DFT results

| formula | space group | case | theory | result |
|---|---|---|---|---|
| HfZrGe₂O₈ | P2, No. 3 | - | SevenNet-0 (machine-learned potential) | bulk modulus 167 GPa |
| CSi₃ | Pm, No. 6 | substitutional aluminum on the silicon site (site 9 of 9), 1/18 substitution | GFN1-xTB (tight binding) | electronic DOS in a window of about ±0.4 eV centered on the Fermi energy 0.133 states/eV per atom |
| Ta3NbSi4C8 | I-4m2 | neutral Si-on-Ta antisite (site 2 of 2), 32-atom cell | WC | electronic DOS in a window of about ±0.4 eV centered on the Fermi energy 0.473 states/eV per atom |
| Ge₃C | R3m, No. 160 | neutral germanium vacancy (next to 1 C), 28-site supercell | DFT-PBEsol | electronic DOS in a window of about ±0.4 eV centered on the Fermi energy 0.164 states/eV per atom |